Q: What does r²SCAN give for GaNb₄Se₈ (space group F4̄3m, cubic) (remark: the magnetic order is undecided)?
A: The highest magnetic moment on any atom is 0.13 μB, the saturation magnetization is 0.03 T, the absolute value of the spin polarization at EF is 52 % and the FM stabilisation energy against the most favourable competing order is 2 meV per magnetic atom.

Task: estimate the r²SCAN result for the (170) surface of HfCoAl2 (space group Cmcm) (no spin).
Answer: surface energy σ 2.2 J m-2